First-principles data

| formula | symmetry | case | functional | remark | E_form [eV] |
|---|---|---|---|---|---|
| monoclinic Zn5Hg3Te8 | Cm | neutral Te vacancy defect (site 3 of 6), 32 atoms per supercell, pure elements as reference | GGA-PBEsol | - | 3.0 |
| NbMo3C2N2 | P-6m2 | neutral Mo vacancy (next to 6 C), 32-atom cell, from the pure elements | GGA-PBEsol | - | 6.5 |
| cubic La7Mg | Fm-3m | neutral Mg vacancy defect, Mg-rich limit, 32-atom supercell | GGA-PBEsol | - | 1.9 |
| tetragonal Ga3Zn4Ba2Si | P-4m2 | neutral Ga vacancy defect (4-fold site), 30 atoms per supercell, pure elements as reference | r2SCAN+SOC | doubtful: it includes the strain energy of another functional's geometry | 0.4 |
| trigonal Zn3CuSc3Si2 | P31m | neutral Sc-on-Zn antisite defect, 27 atoms per supercell, pure elements as reference | MACE-MPA-0 (machine-learned potential) | - | 0.5 |
| trigonal IrBaSbO6 | P312 | neutral H at an interstitial site, 27 atoms per supercell, pure elements as reference | r²SCAN | - | -0.6 |
| tetragonal Cr5Mo4 | I4/mmm | neutral Cr vacancy defect (14-fold site), Mo-rich limit, 27-atom supercell | SG4 | doubtful: it includes the strain energy of another functional's geometry | 2.8 |
| trigonal Ta3Sr2NaO9 | P-3m1 | neutral O vacancy defect (5-fold site), 30 atoms per supercell, pure elements as reference | r²SCAN | - | 6.9 |